Relaxed structures from a DFT study of Au on Ga's site at the Ga core of the 30° Shockley partial in GaAs (F-43m)

They can include metastable forms and reference structures, such as a clean host or a free molecule. Learned potentials proposed many of the starting structures, and made any amorphous part.

The defect in the dipole's cell (As288AuGa287, charge +2), relaxed in r2SCAN:
576
Lattice="21.4436 -19.6645 0.9696 20.3312 19.6645 -0.8532 0 0 16.0337" pbc="T T T"
As 12.494 9.411 -0.356
Ga 28.721 10.209 -0.289
As 17.192 6.134 -0.182
Ga 26.443 6.942 -0.191
As 19.486 9.397 -0.166
As 26.42 9.389 -0.206
Ga 14.825 10.226 -0.242
Ga 21.801 10.208 -0.158
As 14.851 12.696 -0.224
Ga 24.114 13.477 -0.154
As 21.901 2.85 -0.06
Ga 17.257 3.682 -0.112
Ga 24.2 3.67 -0.077
As 24.143 6.121 -0.143
Ga 19.511 6.943 -0.147
As 21.805 12.663 -0.129
Ga 17.188 13.492 -0.143
As 17.255 15.948 -0.064
As 24.14 15.931 -0.083
Ga 19.589 16.781 -0.033
As 12.97 -0.461 0.144
As 19.716 -0.418 0.074
Ga 15.214 0.412 0.059
Ga 22.016 0.399 0.06
Ga 12.988 -2.922 0.289
Ga 26.833 -2.871 0.268
As 29.29 -6.936 0.414
As 31.637 -3.58 0.426
Ga 10.729 -6.313 0.468
Ga 31.616 -6.071 0.508
As 10.758 -3.904 0.474
As 8.394 -7.02 0.592
Ga 6.103 -2.904 0.715
Ga 33.999 -2.793 0.842
As 6.146 -0.43 0.854
Ga 3.91 0.443 0.956
As 41.236 -0.421 1.084
Ga 38.952 0.419 1.142
As 34.156 -0.345 1.23
As 4.228 2.885 1.198
Ga 6.589 3.686 1.266
As 6.641 6.144 1.371
Ga 34.494 3.754 1.498
As 34.533 6.191 1.535
Ga 8.984 6.928 1.561
Ga 11.327 10.253 1.622
As 11.428 2.807 1.685
As 32.194 3 1.693
As 13.687 6.132 1.725
Ga 29.896 6.988 1.686
As 29.891 9.427 1.693
As 9.585 -0.629 1.763
Ga 13.742 3.674 1.802
As 27.609 6.141 1.806
Ga 16.013 6.949 1.804
As 15.997 9.409 1.776
As 22.957 9.39 1.844
Ga 18.324 10.215 1.834
Ga 25.264 10.203 1.808
As 25.261 12.652 1.833
As 18.427 2.857 1.919
As 25.361 2.857 1.936
Ga 20.737 3.672 1.933
Ga 27.65 3.691 1.888
As 20.674 6.124 1.867
Ga 22.984 6.938 1.861
As 18.34 12.671 1.863
Ga 20.661 13.488 1.885
Ga 23.032 16.775 1.949
As 30.023 -0.405 2.011
As 20.715 15.943 1.963
As 16.276 -0.417 2.12
As 23.175 -0.425 2.084
Ga 11.766 0.393 2.077
Ga 18.573 0.408 2.081
Ga 25.454 0.407 2.075
As 18.744 -16.785 2.198
Ga 21.057 -15.953 2.167
As 21.114 -13.5 2.247
As 21.033 -3.689 2.201
Ga 16.408 -2.87 2.222
Ga 23.341 -2.875 2.21
Ga 16.506 -12.664 2.308
Ga 23.435 -12.683 2.261
As 16.505 -10.219 2.334
As 23.451 -10.228 2.292
Ga 18.815 -9.405 2.291
Ga 25.775 -9.417 2.339
As 18.787 -6.954 2.277
As 25.763 -6.96 2.315
Ga 21.098 -6.141 2.264
As 14.116 -3.708 2.308
As 28.04 -3.682 2.305
Ga 14.156 -6.162 2.353
Ga 28.086 -6.14 2.391
Ga 9.558 -3.017 2.406
Ga 30.355 -2.824 2.351
Ga 32.164 0.654 2.364
As 30.45 -10.258 2.49
Ga 11.875 -9.446 2.467
As 11.862 -7.004 2.493
As 32.791 -6.931 2.542
Ga 7.234 -6.209 2.611
Ga 35.133 -6.147 2.743
As 7.253 -3.764 2.665
Ga 7.499 0.41 2.743
As 35.195 -3.686 2.817
Ga 37.553 -2.886 2.917
As 2.847 -0.426 2.965
Ga 0.569 0.424 3.018
As 37.797 -0.432 3.119
Ga 35.517 0.375 3.192
As 7.8 2.825 3.258
As 35.629 2.859 3.443
Ga 10.172 3.584 3.611
As 10.164 6.071 3.597
Ga 33.38 6.995 3.556
Ga 31.076 3.851 3.704
As 31.053 6.262 3.686
Ga 12.491 6.93 3.703
As 12.493 9.407 3.652
Ga 28.732 10.219 3.721
As 17.184 6.131 3.827
Ga 26.451 6.954 3.816
As 19.485 9.397 3.842
As 26.427 9.401 3.802
Ga 14.825 10.218 3.769
As 14.85 12.681 3.788
As 14.923 2.854 3.851
As 28.837 2.866 3.864
Ga 17.246 3.675 3.901
Ga 24.205 3.678 3.931
As 24.15 6.129 3.867
Ga 19.505 6.942 3.862
Ga 21.803 10.212 3.851
As 21.816 12.668 3.879
Ga 17.182 13.486 3.869
Ga 24.13 13.487 3.854
As 24.184 15.945 3.923
Ga 28.907 0.389 4.036
As 21.907 2.855 3.951
As 17.244 15.943 3.95
Ga 19.573 16.776 3.979
As 19.754 -0.418 4.084
As 26.624 -0.421 4.09
Ga 15.053 0.41 4.093
Ga 22.041 0.406 4.078
As 22.197 -16.781 4.162
Ga 17.591 -15.955 4.216
Ga 24.526 -15.951 4.179
As 17.575 -3.69 4.224
As 24.524 -3.692 4.234
Ga 19.874 -2.868 4.197
As 12.73 -0.439 4.2
As 17.648 -13.5 4.292
As 24.591 -13.497 4.267
Ga 19.96 -12.678 4.259
Ga 26.922 -12.685 4.334
As 19.969 -10.224 4.292
Ga 15.353 -9.409 4.35
Ga 22.286 -9.409 4.292
As 15.328 -6.963 4.342
As 22.265 -6.955 4.277
Ga 17.632 -6.141 4.283
Ga 24.584 -6.146 4.304
Ga 12.94 -2.888 4.301
Ga 26.838 -2.867 4.273
As 13.052 -10.239 4.436
As 26.952 -10.224 4.356
As 29.297 -6.935 4.417
As 31.657 -3.583 4.413
Ga 29.285 -9.41 4.466
Ga 10.671 -6.146 4.486
Ga 31.626 -6.07 4.508
As 10.638 -3.668 4.499
As 8.385 -6.999 4.602
Ga 6.174 -2.909 4.719
Ga 34.044 -2.851 4.826
As 6.425 -0.444 4.814
Ga 4.103 0.415 4.93
Ga 32.262 0.646 4.86
As 41.176 -0.425 5.107
As 34.394 -0.432 5.221
Ga 38.899 0.421 5.16
As 4.258 2.872 5.197
Ga 6.604 3.676 5.259
As 6.651 6.138 5.367
Ga 34.522 3.766 5.46
As 34.544 6.2 5.534
As 32.243 2.972 5.638
Ga 8.989 6.928 5.562
Ga 11.327 10.252 5.629
As 11.386 2.784 5.717
As 13.674 6.116 5.739
Ga 29.895 7.009 5.71
As 29.891 9.441 5.717
Ga 13.72 3.651 5.821
Ga 27.661 3.69 5.844
As 27.613 6.142 5.811
Ga 16.004 6.939 5.816
As 15.994 9.4 5.788
Ga 18.321 10.209 5.843
Ga 25.263 10.201 5.817
As 25.256 12.648 5.848
As 18.429 2.86 5.924
As 25.372 2.858 5.939
Ga 20.736 3.677 5.938
As 20.673 6.127 5.874
Ga 22.982 6.941 5.867
As 22.955 9.391 5.852
As 18.342 12.667 5.87
Ga 20.663 13.487 5.89
Ga 23.039 16.781 5.944
As 30.26 -0.346 5.998
As 20.721 15.943 5.963
As 16.294 -0.421 6.069
As 23.201 -0.419 6.102
Ga 18.58 0.411 6.055
Ga 25.494 0.407 6.082
As 18.735 -16.783 6.2
Ga 21.05 -15.949 6.174
As 21.04 -3.684 6.215
Ga 16.408 -2.872 6.215
Ga 23.35 -2.87 6.22
As 21.111 -13.495 6.255
Ga 16.516 -12.658 6.309
Ga 23.431 -12.673 6.269
As 16.509 -10.212 6.345
As 23.455 -10.218 6.299
Ga 18.819 -9.399 6.301
Ga 25.781 -9.406 6.348
As 18.79 -6.949 6.291
As 25.776 -6.947 6.322
Ga 14.161 -6.161 6.346
Ga 21.102 -6.136 6.275
As 14.118 -3.711 6.287
As 28.074 -3.661 6.302
Ga 30.394 -2.787 6.329
Ga 11.626 0.381 6.274
Ga 11.877 -9.442 6.438
As 11.866 -7.004 6.436
Ga 28.103 -6.125 6.393
As 30.451 -10.259 6.495
As 32.791 -6.934 6.55
Ga 7.229 -6.223 6.636
Ga 9.525 -3.015 6.625
As 7.228 -3.782 6.714
Ga 35.135 -6.164 6.758
As 35.196 -3.704 6.834
Ga 37.548 -2.886 6.934
As 2.884 -0.417 6.905
Ga 7.356 0.432 6.946
Ga 0.6 0.425 6.973
As 37.768 -0.426 7.163
Ga 35.504 0.455 7.215
As 9.519 -0.622 7.255
As 7.763 2.852 7.287
As 35.633 2.905 7.442
Ga 10.15 3.603 7.634
Ga 31.076 3.755 7.646
As 10.155 6.084 7.609
Ga 33.381 7.005 7.552
As 31.077 6.194 7.68
Ga 12.487 6.935 7.713
As 12.492 9.412 7.663
Ga 28.723 10.209 7.739
As 17.19 6.137 7.837
Ga 26.445 6.945 7.816
As 26.422 9.391 7.811
Ga 14.826 10.215 7.783
As 14.854 12.68 7.803
As 14.944 2.853 7.858
As 28.819 2.891 7.861
Ga 17.253 3.686 7.906
Ga 24.201 3.676 7.928
As 24.143 6.126 7.873
Ga 19.509 6.946 7.87
As 19.484 9.398 7.853
Ga 21.8 10.21 7.86
As 21.804 12.664 7.89
Ga 17.189 13.486 7.877
Ga 24.114 13.478 7.865
As 24.14 15.931 7.936
Ga 29.019 0.451 7.967
As 21.902 2.854 7.955
As 17.258 15.944 7.955
Ga 19.593 16.778 7.986
As 19.717 -0.414 8.091
As 26.722 -0.41 8.077
Ga 15.209 0.414 8.077
Ga 22.016 0.403 8.076
As 22.205 -16.78 8.16
Ga 24.534 -15.953 8.176
Ga 17.612 -15.945 8.225
As 17.56 -3.685 8.233
As 24.546 -3.68 8.24
Ga 19.863 -2.865 8.202
As 12.967 -0.46 8.163
As 17.653 -13.493 8.299
As 24.595 -13.498 8.266
Ga 19.965 -12.673 8.269
Ga 26.928 -12.695 8.335
As 19.976 -10.22 8.3
Ga 22.293 -9.404 8.301
As 22.276 -6.949 8.284
Ga 17.621 -6.137 8.292
Ga 24.596 -6.136 8.31
Ga 12.987 -2.921 8.307
Ga 26.867 -2.862 8.271
As 13.033 -10.217 8.442
As 26.954 -10.229 8.362
Ga 15.343 -9.406 8.356
As 15.314 -6.958 8.352
As 29.294 -6.937 8.426
As 31.637 -3.594 8.42
Ga 29.285 -9.414 8.473
Ga 10.73 -6.312 8.487
Ga 31.622 -6.083 8.519
As 10.758 -3.903 8.495
As 8.395 -7.021 8.617
Ga 6.104 -2.905 8.734
Ga 34.006 -2.89 8.825
As 6.146 -0.43 8.874
Ga 3.91 0.443 8.977
As 41.253 -0.424 9.099
Ga 38.977 0.422 9.144
As 34.294 -0.428 9.179
As 4.228 2.885 9.216
Ga 6.588 3.687 9.283
As 6.641 6.145 9.388
Ga 34.555 3.773 9.479
As 34.542 6.204 9.537
Ga 8.985 6.929 9.578
Ga 11.326 10.255 9.642
Ga 32.227 0.656 9.674
As 11.427 2.808 9.703
As 32.234 3.038 9.682
As 13.687 6.133 9.743
Ga 29.909 6.966 9.704
As 29.897 9.41 9.723
As 9.585 -0.628 9.783
Ga 13.74 3.675 9.82
As 27.611 6.144 9.815
Ga 16.013 6.949 9.826
As 15.998 9.407 9.801
Ga 25.264 10.203 9.824
As 18.426 2.858 9.934
As 25.364 2.857 9.936
Ga 20.735 3.674 9.945
Ga 27.645 3.7 9.858
As 20.673 6.126 9.883
Ga 22.982 6.94 9.876
As 22.956 9.391 9.861
Ga 18.324 10.215 9.854
As 18.34 12.672 9.884
As 25.261 12.652 9.851
Ga 20.661 13.488 9.905
Ga 25.501 0.408 10.044
As 20.714 15.944 9.984
Ga 23.031 16.775 9.969
As 16.273 -0.417 10.136
As 23.208 -0.42 10.077
As 30.123 -0.399 10.083
Ga 11.765 0.394 10.095
Ga 18.568 0.409 10.094
As 18.751 -16.781 10.205
Ga 21.064 -15.949 10.181
As 21.042 -3.684 10.214
Ga 16.407 -2.87 10.238
Ga 23.352 -2.87 10.219
As 21.118 -13.496 10.262
Ga 16.52 -12.658 10.317
Ga 23.439 -12.679 10.276
As 16.509 -10.214 10.347
As 23.457 -10.222 10.308
Ga 18.82 -9.4 10.306
As 18.791 -6.95 10.292
As 25.774 -6.949 10.331
Ga 21.103 -6.136 10.278
As 14.115 -3.71 10.326
As 28.068 -3.666 10.319
Ga 25.782 -9.409 10.354
Ga 14.156 -6.164 10.369
Ga 28.101 -6.131 10.404
Ga 9.557 -3.016 10.425
Ga 30.405 -2.851 10.377
As 30.449 -10.255 10.508
Ga 11.876 -9.451 10.481
As 11.863 -7.009 10.512
As 32.787 -6.926 10.566
Ga 7.233 -6.207 10.632
As 7.253 -3.763 10.684
Ga 35.13 -6.157 10.767
As 35.19 -3.686 10.84
Ga 7.499 0.411 10.761
Ga 37.55 -2.887 10.93
As 2.844 -0.425 10.986
Ga 0.565 0.425 11.041
As 37.81 -0.428 11.114
Ga 35.561 0.445 11.172
As 7.8 2.826 11.276
As 35.644 2.9 11.457
Ga 10.172 3.585 11.629
As 10.165 6.073 11.615
Ga 33.384 6.966 11.571
Ga 31.043 3.744 11.731
As 31.068 6.187 11.709
Ga 12.492 6.932 11.721
As 12.493 9.41 11.672
Ga 28.732 10.215 11.736
As 17.185 6.128 11.846
Ga 26.449 6.951 11.827
As 26.427 9.399 11.818
Ga 14.824 10.223 11.792
As 14.846 12.693 11.815
As 14.924 2.853 11.867
As 28.781 2.889 11.873
Ga 17.248 3.673 11.918
Ga 24.204 3.676 11.937
As 24.149 6.126 11.878
Ga 19.506 6.941 11.88
As 19.487 9.396 11.86
Ga 21.803 10.212 11.868
As 21.816 12.668 11.897
Ga 17.181 13.494 11.887
Ga 24.129 13.487 11.871
As 24.184 15.945 11.941
As 21.907 2.853 11.96
As 17.235 15.953 11.972
Ga 19.567 16.778 11.998
As 19.757 -0.42 12.088
As 26.625 -0.423 12.077
Ga 15.053 0.408 12.109
Ga 22.047 0.403 12.07
Ga 28.888 0.451 12.051
As 22.197 -16.779 12.18
Ga 17.622 -15.945 12.232
Ga 24.526 -15.95 12.196
As 17.573 -3.695 12.238
As 24.529 -3.689 12.247
Ga 19.874 -2.872 12.208
As 12.731 -0.44 12.218
As 17.652 -13.493 12.307
As 24.592 -13.495 12.284
Ga 19.968 -12.675 12.277
As 19.971 -10.222 12.307
Ga 22.29 -9.407 12.308
As 22.267 -6.953 12.292
Ga 17.629 -6.148 12.298
Ga 24.588 -6.144 12.319
Ga 12.94 -2.89 12.318
Ga 26.846 -2.868 12.284
Ga 26.923 -12.684 12.351
As 26.954 -10.221 12.373
Ga 15.35 -9.424 12.365
As 15.325 -6.975 12.358
As 29.296 -6.927 12.439
As 13.047 -10.26 12.453
Ga 29.286 -9.407 12.485
Ga 10.671 -6.15 12.503
Ga 31.624 -6.068 12.541
As 10.639 -3.671 12.516
As 31.648 -3.568 12.463
As 8.385 -7.002 12.62
Ga 6.173 -2.906 12.736
Ga 34.022 -2.812 12.829
As 6.423 -0.442 12.832
Ga 4.1 0.417 12.949
As 41.157 -0.42 13.125
As 34.449 -0.35 13.167
Ga 38.873 0.425 13.193
As 4.257 2.874 13.214
Ga 6.604 3.677 13.277
As 6.652 6.14 13.385
Ga 34.522 3.72 13.506
Au 32.21 0.435 13.606
As 34.523 6.174 13.563
Ga 8.99 6.93 13.579
Ga 11.329 10.256 13.649
As 11.387 2.784 13.734
As 32.217 2.946 13.695
Ga 29.898 6.978 13.724
As 29.891 9.419 13.725
Ga 13.722 3.65 13.837
As 13.676 6.115 13.755
As 27.605 6.143 13.828
Ga 16.006 6.938 13.833
As 15.995 9.401 13.805
Ga 25.262 10.198 13.833
As 18.432 2.856 13.939
Ga 27.635 3.696 13.891
As 20.675 6.123 13.89
Ga 22.984 6.936 13.883
As 22.956 9.387 13.868
Ga 18.323 10.211 13.859
As 25.256 12.646 13.864
As 18.342 12.67 13.886
Ga 20.663 13.488 13.907
As 25.353 2.853 13.952
Ga 20.74 3.672 13.953
As 20.719 15.945 13.979
Ga 23.037 16.782 13.96
As 16.298 -0.425 14.083
As 23.179 -0.426 14.1
As 29.974 -0.328 14.103
Ga 18.587 0.407 14.066
Ga 25.466 0.402 14.075
As 18.733 -16.78 14.226
Ga 21.052 -15.95 14.195
As 21.032 -3.691 14.229
Ga 16.408 -2.877 14.231
Ga 23.342 -2.877 14.232
As 21.111 -13.496 14.274
Ga 16.512 -12.683 14.334
Ga 23.433 -12.674 14.287
As 23.454 -10.218 14.317
Ga 18.813 -9.413 14.319
As 18.782 -6.959 14.307
As 25.772 -6.945 14.341
Ga 21.097 -6.145 14.291
As 14.117 -3.716 14.303
As 28.056 -3.652 14.331
Ga 11.627 0.381 14.291
As 16.498 -10.231 14.363
Ga 25.782 -9.408 14.366
Ga 14.161 -6.169 14.363
Ga 28.101 -6.128 14.418
Ga 30.388 -2.79 14.399
As 30.452 -10.255 14.513
Ga 11.875 -9.456 14.456
As 11.865 -7.015 14.452
As 32.789 -6.926 14.575
Ga 7.227 -6.221 14.649
Ga 9.525 -3.015 14.64
As 7.228 -3.78 14.729
Ga 35.122 -6.124 14.773
As 35.169 -3.642 14.864
As 2.875 -0.416 14.921
Ga 37.535 -2.869 14.956
Ga 0.587 0.425 14.993
Ga 7.357 0.432 14.961
As 37.726 -0.413 15.197
As 9.52 -0.622 15.269
Ga 35.437 0.452 15.303
As 7.764 2.852 15.304
As 35.624 2.904 15.497
As 10.157 6.084 15.626
Ga 33.37 6.985 15.59
Ga 10.151 3.603 15.65
Ga 31.053 3.711 15.732
As 31.064 6.172 15.698
Ga 12.489 6.934 15.729
As 14.946 2.851 15.874
As 28.779 2.884 15.896
As 26.58 -0.427 16.117
Ga 28.83 0.434 16.082
As 22.203 -16.781 16.181
Ga 24.533 -15.954 16.194
As 17.557 -3.69 16.249
Ga 19.861 -2.87 16.22
Ga 17.604 -15.95 16.253
As 17.649 -13.498 16.325
As 24.594 -13.499 16.284
Ga 19.962 -12.678 16.288
As 19.97 -10.226 16.318
Ga 22.287 -9.411 16.319
As 22.265 -6.958 16.302
Ga 17.618 -6.144 16.31
Ga 24.583 -6.148 16.33
As 24.52 -3.695 16.258
Ga 26.928 -12.696 16.353
As 26.953 -10.23 16.38
Ga 15.339 -9.418 16.377
As 15.31 -6.966 16.369
As 13.026 -10.23 16.462
Ga 29.284 -9.415 16.491
